{"formula": "InGaAl3P5", "sg": "R3m", "xc": "PET-MAD-S 1.6 (machine-learned potential)", "frequency of the lowest Γ-point optical mode (negative values denote imaginary frequencies) [cm^-1]": 51.20, "lattice thermal conductivity (κ_xx + κ_yy + κ_zz)/3 at 300 K [W m⁻¹ K⁻¹]": 34.98, "phonon thermal conductivity perpendicular to the c-axis at 300 K [W m⁻¹ K⁻¹]": 44.60, "c-axis phonon thermal conductivity κ_ph at T = 300 K [W m⁻¹ K⁻¹]": 15.74, "direction-averaged lattice contribution to the thermal conductivity at 300 K with every element isotopically pure [W m⁻¹ K⁻¹]": 35.41}
{"formula": "Al5GaP5As", "sg": "Cm", "case": "under 3 GPa", "xc": "PBEsol", "frequency of the lowest Γ-point optical mode (negative values denote imaginary frequencies) [cm^-1]": 74.74, "ε_∞ (isotropic average)": 8.816, "n_avg (long-wavelength limit, mean over directions)": 2.969}
{"formula": "diplatinum silicide", "sg": "I4/mmm", "case": "-1.2% biaxial strain parallel to (100)", "xc": "HSE12", "frequency of the lowest Γ-point optical mode (negative values denote imaginary frequencies) [cm^-1]": 152.2}
{"formula": "tritin tetraoxide", "sg": "P21/c", "case": "+3.6% biaxial strain parallel to (100)", "xc": "rVV10", "frequency of the lowest Γ-point optical mode (negative values denote imaginary frequencies) [cm^-1]": 70.18}
{"formula": "AlAuLa", "sg": "P-62m", "xc": "PBEsol", "frequency of the lowest Γ-point optical mode (negative values denote imaginary frequencies) [cm^-1]": 56.89, "300 K lattice-scattering resistivity in the basal plane [uOhm cm]": 85.28, "c-axis resistivity due to electron-phonon scattering at 300 K [uOhm cm]": 44.62, "electron-phonon coupling constant λ": 0.410, "electronic MFP λ_e (T = 300 K) [nm]": 5.878}
{"formula": "BaAlZn2Ga2", "sg": "P-3m1", "xc": "HSE06", "frequency of the lowest Γ-point optical mode (negative values denote imaginary frequencies) [cm^-1]": 23.57}
{"formula": "EuCu2Sn2", "sg": "C2/m", "case": "on the lattice of CaCu2Sn2", "xc": "HSE06", "frequency of the lowest Γ-point optical mode (negative values denote imaginary frequencies) [cm^-1]": 84.34}
{"formula": "Ba4GeP", "sg": "P4/mmm", "case": "+3.6% shear, axes [110] and [001]", "xc": "r2SCAN", "frequency of the lowest Γ-point optical mode (negative values denote imaginary frequencies) [cm^-1]": 33.12}
{"formula": "PdNb", "sg": "P4/nmm", "xc": "HSE06", "frequency of the lowest Γ-point optical mode (negative values denote imaginary frequencies) [cm^-1]": 142.2}
{"formula": "IrRuMnNb", "sg": "F-43m", "case": "-0.5% biaxial strain parallel to (111)", "xc": "PBEsol", "frequency of the lowest Γ-point optical mode (negative values denote imaginary frequencies) [cm^-1]": 175.8}
{"formula": "Au2TiNb2", "sg": "I4/mmm", "xc": "PBEsol", "frequency of the lowest Γ-point optical mode (negative values denote imaginary frequencies) [cm^-1]": 96.83, "300 K lattice-scattering resistivity in the basal plane [uOhm cm]": 32.56, "c-axis resistivity due to electron-phonon scattering at 300 K [uOhm cm]": 66.75, "electron-phonon coupling constant λ": 0.595, "electronic MFP λ_e (T = 300 K) [nm]": 3.107}
{"formula": "cadmium indium selenide", "sg": "I4/m", "xc": "PBEsol", "frequency of the lowest Γ-point optical mode (negative values denote imaginary frequencies) [cm^-1]": 49.54}